Hf0.5Zr0.5O2:(Sc,W) in the polar Pca2₁ phase, on 6.25% and 3.12% of cation sites respectively (stress-free, one quasi-random Zr15Hf14Sc2WO64 cell) was studied in hybrid DFT (HSE06), where its mean static k value at fixed strain equals 23.5, its static k value along the long a-axis at fixed strain equals 20.0, its ε_22^S (static) equals 25.6 and its ε_c at fixed strain (static, polar axis) equals 25.0. Within DFT (PBEsol), tetragonal Hf0.5Zr0.5O2:Ce (P42/nmc, Ce at 37.5% of cations) (stress-free, one quasi-random Ce12Hf10Zr10O64 cell) (remark: the same calculation in r2SCAN+rVV10 missed its lab check) is found to have a mean static k value at fixed strain of 45.1, a lowest eigenvalue of the clamped static dielectric tensor of 30.2, a median principal value of the static relative permittivity tensor, constant strain of 42.0 and a greatest principal value of the static relative permittivity tensor at zero strain change of 63.0. Within r²SCAN+rVV10 with PBEsol's Born charges and ε∞, rutile-phase TiO2 in which, per 16 formula units, Ta occupies 4 of the Ti sites and 1 Ti site is left empty (lowest arrangement found, stress-free, space group F222, the ideal rutile cell's axes a ≤ b, single domain at 0 K and fixed strain) (remark: this method missed its lab check; the rutile cell can't hold a distortion that may lower it; functionals disagree on whether it's polar; undoped rutile TiO2 comes out much too soft) is found to have an isotropic average of the static dielectric tensor of 530, a zero-frequency relative permittivity along a of 710, a static ε_r along b of 710 and a total (ionic + electronic) dielectric constant in the c direction of 171. the perovskite polymorph of BaTiO3 ((001) film at -2% biaxial strain, space group P4mm, pseudocubic axes a ≤ b, single domain at 0 K and fixed strain) was studied in DFT (PBEsol) (remark: the same calculation in r2SCAN+rVV10 missed its lab check; the cell is polar, so this may be a frozen ferroelectric's response), where its isotropic average of the static dielectric tensor equals 171, its out-of-plane static κ equals 23.5, its zero-frequency relative permittivity along a equals 244, its static ε_r along b equals 244 and its total (ionic + electronic) dielectric constant in the c direction equals 23.5.